Simulation summary

A surface Rh atom (bonded to 9 Rh, and to C of the adsorbate; 0.1 Å above the adsorbate-free surface's top heavy atom; one of 2 alike) beside intact adsorbed CF2 on bare Rh(111) (coverage 1.01 per nm²) was studied in r²SCAN ΔSCF on r²SCAN+rVV10 geometries (remark: its lab check passed, but had no case like this), where its Rh 3d5/2 core-level binding energy relative to EF (calibrated against one experimental peak) equals 307.08 eV, its XPS chemical shift of Rh 3d5/2 from the substrate component equals -0.14 eV, its initial-state contribution to the substrate-referenced rhodium 3d5/2 binding-energy shift equals -0.38 eV and its Rh 3d5/2 final-state shift vs. the substrate line equals 0.24 eV.